First-principles data

Crystal  Space group  Functional  Remark  E_mix (ref. Cd₂SnO₄ and Mg₂SnO₄, both Pbam) [meV atom⁻¹]
Mg₃CdSn₂O₈  Pm, monoclinic  WC  doubtful: it includes the strain energy of another functional's geometry  19.72